Simulation summary

[PET-MAD-S 1.6 (machine-learned potential)] NbVSi2 [#47]: min. optical phonon freq. at Γ (imag. as negative) = -163.2 cm⁻¹
[PBEsol] InGa3P4 [#8]: cell volume per atom = 21.3 Å^3/atom
[PBE] ZrTaSiPb [#47], at p = 12 GPa: cell volume per atom = 18.4 Å^3/atom
[PBE] GeSi5N8 [Pm]: hole effective mass (harmonic mean over directions) = 1.112 m₀
[GW (G0W0 from PBE)] zincblende SiGe: calculated smallest valence-to-conduction band gap at the same k-point = 2.458 eV
[HSE06] Al4TeSeS2 [#156], biaxially strained by +1% in the (0001) plane: calculated smallest valence-to-conduction band gap at the same k-point = 1.956 eV
[PBEsol] Cr2MoN3 [#190] (remark: doubtful: it includes the strain energy of another functional's geometry): formation energy = -0.85 eV/atom
[PBEsol] Re2Cr [P-3m1], -1.2% biaxial strain in the (10-10) plane: electronic density of states near the Fermi level (within about 0.2 eV) = 1.078 states/eV per atom, energy difference ΔE with respect to the unstrained lattice = 6.948 meV/atom, average in-plane stress (tensile positive) = -7.049 GPa
[SevenNet-l3i5 (machine-learned potential)] InGaAlN3 [#156]: min. optical phonon freq. at Γ (imag. as negative) = 58.21 cm⁻¹
[PBEsol] Ti3Mo3Co7 [#160], biaxially strained by +0.75% in the (11-20) plane: cell parameter along the c axis = 25.22 Å, ρ = 8.698 g/cc, average nearest-neighbour interatomic distance = 2.443 Å, distance from cobalt to the closest atom in its first coordination shell = 2.336 Å, largest Co–ligand distance in the first coordination shell = 2.855 Å, out-of-plane strain ε⊥ for the (11-20) orientation = -0.533 %
[PBEsol] Ga2InP2As [#44]: cell volume per atom = 22.5 Å^3/atom
[LDA] Co3Pt2Ni3 [#115]: cell volume per atom = 11.3 Å^3/atom
[PET-OMAD-S (machine-learned potential)] Cd4As2Se [P-6m2]: cell volume per atom = 28.8 Å^3/atom
[rVV10] W3Se4Te2 [#156], with the lattice vectors of Pt3Se4Te2: average nearest-neighbour interatomic distance = 2.663 Å, mean distance between the tungsten site and the 6 closest atoms = 2.685 Å
[r²SCAN] TaSbO5 [#107], at p = 7.5 GPa: calculated smallest valence-to-conduction band gap at the same k-point = 2.671 eV
[PBE+U] GdPd2Cd4 [#136]: cell volume per atom = 21.8 Å^3/atom